Computed values

| formula | space group | case | method | result |
|---|---|---|---|---|
| FeRhNi2 | P4/mmm | neutral Rh vacancy, 32-atom cell | PBEsol | mean density of states in a window of roughly ±0.4 eV centred on EF 1.025 states/eV per atom; spin polarisation near the Fermi level -14.70 %; total spin moment ms of the cell 37.55 μ_B; largest atomic spin magnetic moment 2.972 μ_B |
| Hf3Zr3CN5 | P3m1, No. 156 | point defect V_{Hf} (q = 0) (site 1 of 3), supercell of 36 atoms | rev-vdW-DF2 | mean density of states in a window of roughly ±0.4 eV centred on EF 0.251 states/eV per atom |
| MoN | P3m1 | Cd substituting for Mo, 1 in 18 | r2SCAN | mean density of states in a window of roughly ±0.4 eV centred on EF 0.504 states/eV per atom |
| GeSi7C7Sn | P3m1 | Al substituting for Si (site 4 of 7), 1 in 21 | HSE06 | mean density of states in a window of roughly ±0.4 eV centred on EF 0.054 states/eV per atom |